Calculated properties

With r²SCAN, we obtain for Ni₈Zn₃GeSi₁₂ (P1, no. 1) a ΔE_f of -0.34 eV per atom.